Computed values

formula  symmetry  system  method  remark  result
HfTiCAs  P63mc, #186  with the lattice vectors of TiNbCAs  r2SCAN meta-GGA  -  phonon-induced electrical resistivity parallel to the basal plane at 300 K 32.79 μΩ·cm; phonon-limited resistivity along the c axis at 300 K 51.47 μΩ·cm; electron-phonon interaction constant lambda 0.691; mean free path le of conduction electrons at 300 K 3.318 nm
ZnIr2V  P4/mmm, #123  -  DFT (PBEsol)  -  bulk modulus B 252 GPa
SrCaO2  P4/mmm  on the lattice of CaCdO2  HSE06 hybrid DFT  -  calculated bandgap 4.6 eV
Nb2TaTiN4  P4mm, #99  -  HSE06 hybrid DFT  doubtful: it includes the strain energy of another functional's geometry  E_form -1.2 eV per atom
Cd5Se3Te2  R3m  +1.5% uniaxial strain along [0001], other dimensions held  r2SCAN meta-GGA  without LO-TO splitting  highest optical phonon frequency at Γ 190 cm⁻¹
Mg2Hg2Se3Te  P-4m2, #115  -  DFT (PBEsol)  -  volume 29 Å³/atom
Ba2Cl5  Ibam, #72  -  SOGGA  -  DOS within ~0.4 eV of EF 0.203 states/eV per atom
Cu2ZnGeS3Te  Cm  +1.5% shear strain between [001] and [010]  DFT-LDA  -  elastic strain energy 0.531 meV/atom; shear stress 0.579 GPa